{"compound": "α-PbO2-type MnF₂", "method": "r2SCAN+U with spin-orbit coupling", "θ_cant [deg]": 0.03, "weak FM moment per magnetic site [μB]": 0.002}
{"compound": "Li2Mn2(SO4)3", "space_group": "Pbcn", "method": "r2SCAN+U with spin-orbit coupling", "θ_cant [deg]": 0.13, "weak FM moment per magnetic site [μB]": 0.011}